{"compound": "AlGe", "space_group": "P2₁/c", "method": "DFT (r2SCAN)", "volume per atom [Å3/atom]": 21}
{"compound": "Sc₅Pt₄Hg", "space_group": "R3̄m", "method": "DFT (r2SCAN)", "formation energy [eV/atom]": -1.1}
{"compound": "NaCd₂(101̄1) slab", "space_group": "P6/mmm", "method": "r2SCAN+rVV10", "vacuum work function [eV]": 3.3}
{"compound": "Ni₂B(0 1 0) slab", "space_group": "Pnma", "system": "spin-paired calculation", "method": "DFT (r2SCAN)", "vacuum work function [eV]": 4.8}
{"compound": "PbAl₂O₄", "space_group": "Ama2", "method": "DFT (r2SCAN)", "max. principal κ_L (300 K, BTE, r2SCAN) [W/m·K]": 2.75}
{"compound": "BaPd₂O₄(2 1 1) slab", "space_group": "I4₁/a", "method": "DFT (r2SCAN)", "vacuum work function [eV]": 4.5}
{"compound": "cubic SnTe", "method": "G₀W₀@HSE06 with spin-orbit coupling", "E_inv (G0W0, negative for inverted bands) [eV]": 0.01, "class margin from G₀W₀ quasiparticle energies [eV]": 0.01}
{"compound": "Y₂ZrO₅", "space_group": "Pnma", "method": "DFT (r2SCAN)", "static k value": 20}
{"compound": "HfZn₂Al", "space_group": "P4/mmm", "method": "DFT (r2SCAN)", "bulk modulus B [GPa]": 115}
{"compound": "FeSi", "space_group": "Pm-3m", "system": "(221) surface, no spin", "method": "DFT (r2SCAN)", "vacuum work function [eV]": 4.7}
{"compound": "MgMoTeO₆", "space_group": "P2₁2₁2", "method": "r2SCAN+rVV10", "magnetization M [μB/atom]": 0.0}
{"compound": "SrTi₄O₉", "space_group": "P4/n", "system": "temperature: 300, mass of: Sr, mass: 40.1", "method": "Boltzmann equation in r2SCAN, with Sr's mass set to 40.1", "remark": "relaxed again to a c axis 7% shorter than its try's", "r2SCAN Boltzmann-transport lattice thermal conductivity κ_lat at room temperature, averaged over x, y and z, with the mass of one element artificially changed [W/m·K]": 7.12, "maximum directional κ_L at room temperature from the r2SCAN phonon Boltzmann transport equation with one element's mass modified [W/m·K]": 8.86, "smallest principal component of the lattice thermal conductivity tensor at room temperature from the Boltzmann transport equation with r²SCAN and a modified mass for one element [W/m·K]": 3.64, "lattice thermal conductivity anisotropy κ_max/κ_min at room temperature with one element's mass changed (BTE, r2SCAN)": 2.43, "mean phonon thermal conductivity of the isotopically pure crystal at room temperature from the Boltzmann transport equation in r2SCAN, with the mass of one element altered [W/m·K]": 7.19, "average frequency-normalised phonon broadening at room temperature from Boltzmann transport in r2SCAN with a modified mass for one element [%]": 1.38}
{"compound": "Hf₂SnP", "space_group": "P6₃/mmc", "method": "DFT (r2SCAN)", "volume per atom [Å3/atom]": 20}
{"compound": "perovskite CaZrS₃", "space_group": "Pnma", "method": "perturbation theory (r2SCAN)", "high-frequency dielectric constant used as input to AMSET": 8.2}
{"compound": "SrZrTeO₆", "space_group": "P312", "method": "DFT (r2SCAN)", "r2SCAN phonon thermal conductivity κ_ph in the direction of best heat conduction at room temperature [W/m·K]": 6.06}
{"compound": "Hf₂SnC MAX phase", "method": "DFT (r2SCAN)", "minimum over directions of the r2SCAN phonon-limited resistivity ρ at room temperature [μΩ cm]": 12.82}